DFT results

Ti2TaRu3 in P4/mmm by RPBE (remark: doubtful) → density of states within about 0.2 eV of the Fermi level 0.522 states/eV per atom
WRh in Pm-3m by DFT-PBE → density of states within about 0.2 eV of the Fermi level 1.734 states/eV per atom, mean Fermi velocity 3.889 10⁵ m/s
Fe7Mo in #187, external pressure of 4 GPa by LDA+SOC → density of states within about 0.2 eV of the Fermi level 1.101 states/eV per atom
Sn3C5 in #215 by PBE+D3(BJ) (remark: doubtful) → density of states within about 0.2 eV of the Fermi level 0.157 states/eV per atom
VPtNi in Imm2, -3.6% biaxial strain in the (010) plane by DFT-PBE → density of states within about 0.2 eV of the Fermi level 0.774 states/eV per atom, mean Fermi velocity 3.936 10⁵ m/s, energy relative to the unstrained cell 30.09 meV/atom, mean in-plane stress, positive in tension -11.15 GPa
NiPt3Ge2Si2 in #6 by DFT-PBE → density of states within about 0.2 eV of the Fermi level 0.303 states/eV per atom
Cu2AgIn in #216 by vdW-DF-C09 → density of states within about 0.2 eV of the Fermi level 0.260 states/eV per atom, mean Fermi velocity 13.07 10⁵ m/s, shear modulus (Hill average) 20.22 GPa, Young's modulus (Hill average) 57.71 GPa, elastic constant C11 134.1 GPa, elastic constant C12 130.3 GPa
CoNiGe2 in Pmn21, +2.25% shear strain between [001] and [010] by DFT (r2SCAN) → density of states within about 0.2 eV of the Fermi level 0.322 states/eV per atom, energy relative to the unstrained cell 2.715 meV/atom, shear stress 2.952 GPa
AlTaCSi in #160 by WC → density of states within about 0.2 eV of the Fermi level 0.261 states/eV per atom, mean Fermi velocity 6.416 10⁵ m/s
GaAlNAs in #156 by DFT-PBE → density of states within about 0.2 eV of the Fermi level 0.107 states/eV per atom
LiMg in #123 by WC → density of states within about 0.2 eV of the Fermi level 0.410 states/eV per atom, mean Fermi velocity 9.131 10⁵ m/s
manganese (Mn) in #225 by DFT-PBE → density of states within about 0.2 eV of the Fermi level 1.487 states/eV per atom, mean Fermi velocity 3.998 10⁵ m/s, shear modulus (Hill average) 133.0 GPa, Young's modulus (Hill average) 345.1 GPa, elastic constant C11 399.0 GPa, elastic constant C12 227.1 GPa; vs experimental value: Mn (complex cubic, I-43m): shear modulus = 82.6 GPa (polycrystal), Young's modulus = 201 GPa